DFT results

## clean Si(001)-2x1, reaction H2O(g) → OH* + H* (dissociative adsorption) at the two atoms of one dimer (bare Si and bare Si), slab model with a 2.36 nm² lateral cell
transition-state theory on rev-vdW-DF2//r2SCAN+rVV10 results
remark: r2SCAN+rVV10 missed its lab check on barriers
log10 of the number of barrier crossings per second per free site from the gas at 1 Torr, 600 °C: 4.9
log10 of the number of barrier crossings per second per free site from the gas at 1 Torr, 800 °C: 4.5
log10 of the number of barrier crossings per second per free site from the gas at 1 Torr, 1000 °C: 4.2
log10 of the surface reaction rate constant in s⁻¹, starting from the adsorbed state, at 400 °C: 11.0
log10 of the surface reaction rate constant in s⁻¹, starting from the adsorbed state, at 600 °C: 11.3
log10 of the surface reaction rate constant in s⁻¹, starting from the adsorbed state, at 800 °C: 11.6

## amorphous SiO$_2$ surface with 1.4 free OH/nm², etch step (*O)3SiF + HF(g) → (*O)2SiF2 + *OH (HF breaking the Si-O back bond), at the silicon atom that originally has one 1.58 Å Si-F bond and 1.63, 1.63 and 1.65 Å Si-O bonds, losing the 1.65 Å bond, 1.45 nm² per cell
transition-state theory on RPBE//r2SCAN+rVV10 results
remark: r2SCAN+rVV10 missed its lab check on barriers; one patch of a glass that a learned potential made; one site of one small amorphous model; other bonds change too; the surface is metastable, as it has a lower form
decadic logarithm of the barrier-crossing frequency per vacant site in s⁻¹ from the gas at 1 Torr and 25 °C: -17.2
decadic logarithm of the barrier-crossing frequency per vacant site in s⁻¹ from the gas at 1 Torr and 250 °C: -8.8
decadic logarithm of the barrier-crossing frequency per vacant site in s⁻¹ from the gas at 1 Torr and 600 °C: -4.3
log10 k (k in s⁻¹, reaction from the adsorbed state, 25 °C): -11.7
log10 k (k in s⁻¹, reaction from the adsorbed state, 250 °C): -1.4
log10 k (k in s⁻¹, reaction from the adsorbed state, 600 °C): 4.0

## otherwise H-covered Si(001)-2×1, reaction AsH3(g) → AsH2* + H* (dissociative adsorption) at the two atoms of one dimer (bare Ge and bare Ge), 2.36 nm² cell
transition-state theory on HSE06-D3(BJ)//r2SCAN+rVV10 results
remark: r2SCAN+rVV10 missed its lab check on barriers
log10 of the number of barrier crossings per second per free site from the gas at 1 Torr, 400 °C: 3.9
log10 of the number of barrier crossings per second per free site from the gas at 1 Torr, 600 °C: 3.6
log10 of the number of barrier crossings per second per free site from the gas at 1 Torr, 800 °C: 3.5
log10 of the number of barrier crossings per second per free site from the gas at 1 Torr, 1000 °C: 3.4
log10 of the surface reaction rate constant in s⁻¹, starting from the adsorbed state, at 400 °C: 7.6
log10 of the surface reaction rate constant in s⁻¹, starting from the adsorbed state, at 600 °C: 8.7

## otherwise hydrogen-covered (0001) face of 4H-SiC with bilayer steps, reaction SiH2Cl2(g) → SiHCl2* + H* (dissociative adsorption) at two neighbouring atoms of a step's edge (bare C and bare C), slab model with a 2.62 nm² lateral cell
transition-state theory on RPBE//r2SCAN+rVV10 results
remark: r2SCAN+rVV10 missed its lab check on barriers; a spin crossing wasn't calculated
log10 of the number of barrier crossings per second per free site from the gas at 1 Torr, 1100 °C: 0.5
log10 of the number of barrier crossings per second per free site from the gas at 1 Torr, 1350 °C: 0.9
log10 of the number of barrier crossings per second per free site from the gas at 1 Torr, 1600 °C: 1.2

## fluorinated β-Ga2O3(010), with 2.9 terminal F and 8.7 bridging F per nm², etch step HF(g) → F (on 1 Ga) + H (on 1 O) (HF splitting its H-F bond, starting over Ga and O), simulation box with 1.37 nm² in-plane area
transition-state theory on r2SCAN+rVV10 results
remark: not checked against measurements; a higher saddle may lie on the way; the surface is metastable, as it has a lower form
decadic logarithm of the barrier-crossing frequency per vacant site in s⁻¹ from the gas at 1 Torr and 600 °C: 4.4
log10 k (k in s⁻¹, reaction from the adsorbed state, 25 °C): -3.7
log10 k (k in s⁻¹, reaction from the adsorbed state, 250 °C): 3.5
log10 k (k in s⁻¹, reaction from the adsorbed state, 600 °C): 7.4

## adsorbate-free α-Al$_2$O$_3$(0001), etch step *Al + *OH + HCl(g) → *Al-Cl + H2O(g) (HCl turning OH into H2O; once the site has reacted with 1 HCl), periodic surface cell, 1.37 nm² in area
transition-state theory on HSE06-D3(BJ)//r2SCAN+rVV10 results
remark: not checked against measurements; a barrierless path may exist; the barrier may be largely the molecule's release from another site; the products lie above the transition state
common logarithm of the reaction frequency per free site in s⁻¹ at 250 °C, gas supplied at 1 Torr: 4.4
common logarithm of the reaction frequency per free site in s⁻¹ at 600 °C, gas supplied at 1 Torr: 3.5
log10 of the surface reaction rate constant in s⁻¹ at 25 °C, from the adsorbed state: 1.2
log10 of the surface reaction rate constant in s⁻¹ at 250 °C, from the adsorbed state: 6.0
log10 of the surface reaction rate constant in s⁻¹ at 600 °C, from the adsorbed state: 8.5

## hydrogen-terminated Ge(001)-2×1 surface, reaction BCl3(g) + H* → BCl2* + HCl(g) (exchange with a surface group; the two bonds swap partners) at a surface Ge atom, slab model with a 2.56 nm² lateral cell
transition-state theory on rev-vdW-DF2//r2SCAN+rVV10 results
remark: not checked against measurements
log10 of the number of barrier crossings per second per free site from the gas at 1 Torr, 300 °C: -6.9
log10 of the number of barrier crossings per second per free site from the gas at 1 Torr, 400 °C: -5.5
log10 of the number of barrier crossings per second per free site from the gas at 1 Torr, 500 °C: -4.4
log10 of the surface reaction rate constant in s⁻¹, starting from the adsorbed state, at 300 °C: 2.2
log10 of the surface reaction rate constant in s⁻¹, starting from the adsorbed state, at 400 °C: 3.9
log10 of the surface reaction rate constant in s⁻¹, starting from the adsorbed state, at 500 °C: 5.1

## β-Si$_3$N$_4$(0001) surface with 6.0 NH$_2$/nm² and 6.0 NH/nm², reaction N-H* + SiMe3Cl → N-SiMe2Cl* + CH4 (first ligand exchange), slab model with a 1.50 nm² lateral cell
transition-state theory on RPBE//r2SCAN+rVV10 results
remark: r2SCAN+rVV10 missed its lab check on barriers; a higher saddle may lie on the way
log10 of the number of barrier crossings per second per free site from the gas at 1 Torr, 100 °C: -40.8
log10 of the number of barrier crossings per second per free site from the gas at 1 Torr, 200 °C: -32.3
log10 of the number of barrier crossings per second per free site from the gas at 1 Torr, 300 °C: -26.7
log10 of the number of barrier crossings per second per free site from the gas at 1 Torr, 400 °C: -22.8

## clean Pd(111), etch step HF(g) → F (on 3 Pd) + H (on 3 Pd) (HF breaking its H-F bond), periodic surface cell, 1.05 nm² in area
transition-state theory on rev-vdW-DF2//r2SCAN+rVV10 results
remark: not checked against measurements; its electronic state is in doubt
common logarithm of the reaction frequency per free site in s⁻¹ at 25 °C, gas supplied at 1 Torr: -5.6
common logarithm of the reaction frequency per free site in s⁻¹ at 250 °C, gas supplied at 1 Torr: -1.8
common logarithm of the reaction frequency per free site in s⁻¹ at 600 °C, gas supplied at 1 Torr: 0.5
log10 of the surface reaction rate constant in s⁻¹ at 25 °C, from the adsorbed state: -0.2
log10 of the surface reaction rate constant in s⁻¹ at 250 °C, from the adsorbed state: 4.8

## H-covered Si0.75Ge0.25(001)-2×1, strained to the lattice of Si (−1.0%), reaction PH3(g) + H* → PH2* + H2(g) (exchange with a surface group; the two bonds swap partners) at a surface Si atom, 2.36 nm² cell
transition-state theory on RPBE//r2SCAN+rVV10 results
remark: not checked against measurements; one random arrangement of the alloy
log10 of the number of barrier crossings per second per free site from the gas at 1 Torr, 400 °C: -14.1
log10 of the number of barrier crossings per second per free site from the gas at 1 Torr, 600 °C: -10.1
log10 of the number of barrier crossings per second per free site from the gas at 1 Torr, 800 °C: -7.6
log10 of the number of barrier crossings per second per free site from the gas at 1 Torr, 1000 °C: -5.8